Relaxed structures from a DFT study of Ru on Ti's site in SrTiO3 (I4/mcm)

They can include metastable forms, forms that only their symmetry keeps from distorting, and reference structures, such as a clean host or a free molecule. Many lattices were held, and may come from another functional. Learned potentials proposed many of the starting structures, and made any amorphous part.

A supercell with the defect (78 O, 1 Ru, 26 Sr and 25 Ti atoms, charge -1, net moment 1 μB), relaxed in HSE06:
130
Lattice="11.0356 -5.5178 0 8.2767 8.2767 3.913 -2.7588 2.759 11.7386" pbc="T T T"
Ru 0 -0.001 0.001
Sr 11.038 -2.755 1.964
O 8.264 -2.738 1.956
Sr 2.769 -0.001 1.951
O 5.506 -0.008 1.96
Sr 8.277 -0.004 1.962
O 11.036 -0.014 1.953
O 2.761 2.783 1.969
Sr 5.519 2.757 1.954
O 9.566 -4.22 3.924
Ti 8.273 -2.766 3.946
O 4.223 -1.467 3.928
O 9.743 -1.463 3.911
O 6.975 -1.286 3.922
O 12.5 -1.293 3.921
Ti 5.522 -0.002 3.922
Ti 11.03 0.002 3.922
O 4.046 1.296 3.903
O 9.57 1.29 3.907
O 15.092 1.284 3.907
O 1.299 1.47 3.936
O 6.811 1.465 3.908
O 12.331 1.466 3.898
Ti 2.769 2.768 3.905
Ti 8.272 2.766 3.901
Ti 13.778 2.775 3.906
O 4.226 4.049 3.932
O 9.747 4.045 3.93
O 15.26 4.052 3.915
O 6.988 4.22 3.928
O 12.508 4.218 3.927
Ti 5.518 5.543 3.904
Ti 11.017 5.535 3.885
O 9.595 6.778 3.908
O 6.782 6.956 3.913
O 8.272 -2.76 5.85
Sr 11.032 -2.756 5.868
Sr 2.762 0.008 5.863
O 5.505 0.026 5.863
Sr 8.271 -0.002 5.875
O 11.042 0.016 5.858
Sr 13.793 0.004 5.866
O 13.806 2.744 5.867
O 2.762 2.759 5.883
Sr 5.52 2.761 5.866
O 8.277 2.75 5.876
Sr 11.033 2.76 5.867
Sr 16.544 2.768 5.873
O 5.511 5.513 5.891
Sr 8.275 5.518 5.862
O 11.046 5.516 5.892
Sr 13.795 5.519 5.87
O 8.283 8.262 5.947
O 6.801 -1.454 7.795
O 9.578 -1.284 7.794
Ti 5.52 -0.005 7.842
Ti 11.027 -0.01 7.834
O 1.462 1.292 7.844
O 6.983 1.294 7.834
O 12.508 1.294 7.815
O 4.215 1.471 7.833
O 9.743 1.466 7.83
O 15.268 1.463 7.837
Ti 2.773 2.767 7.816
Ti 8.275 2.761 7.822
Ti 13.777 2.757 7.827
O 6.812 4.049 7.827
O 12.339 4.044 7.824
O 1.287 4.052 7.82
O 4.046 4.221 7.843
O 9.571 4.221 7.825
O 15.091 4.223 7.813
Ti 5.523 5.533 7.811
Ti 11.029 5.528 7.805
Ti 8.282 8.287 7.783
Ti 8.268 -2.764 7.869
O 6.977 6.8 7.862
O 9.753 6.969 7.862
O 8.272 -2.746 9.707
Sr 2.76 0.002 9.78
O 5.506 0.001 9.766
Sr 8.277 0.001 9.789
O 11.043 0.002 9.767
Sr 0.007 2.753 9.779
O 2.746 2.772 9.793
Sr 5.52 2.76 9.783
O 8.278 2.766 9.784
Sr 11.031 2.758 9.782
O 13.792 2.756 9.776
Sr 2.758 5.518 9.783
O 5.512 5.499 9.801
Sr 8.278 5.522 9.776
O 11.05 5.488 9.797
Sr 13.791 5.514 9.786
Sr 5.517 8.28 9.782
O 8.283 8.275 9.806
O 9.77 -1.439 11.742
O 6.957 -1.262 11.746
Ti 11.033 -0.022 11.739
O 4.043 1.299 11.731
O 9.566 1.296 11.731
O 1.291 1.464 11.742
O 6.805 1.472 11.728
O 12.327 1.467 11.725
Ti 2.776 2.746 11.737
Ti 8.28 2.757 11.743
Ti 13.78 2.757 11.739
O 15.254 4.046 11.72
Ti 5.52 5.523 11.722
Ti 11.026 5.525 11.722
O 4.055 6.808 11.737
O 9.58 6.801 11.734
O 6.811 6.978 11.747
O 12.33 6.982 11.73
Ti 8.279 8.291 11.704
O 6.989 9.735 11.731
Ti 5.538 -0.014 11.762
O 4.222 4.05 11.76
O 9.743 4.05 11.75
O 1.46 4.231 11.75
O 6.984 4.225 11.751
O 12.509 4.219 11.756
O 13.793 2.732 13.69
Sr 11.032 2.763 13.693
O 5.518 5.53 13.707
Sr 8.274 5.524 13.687
O 11.046 5.524 13.7
Sr 13.785 5.523 13.698
Sr 5.513 8.276 13.685
O 8.29 8.253 13.701
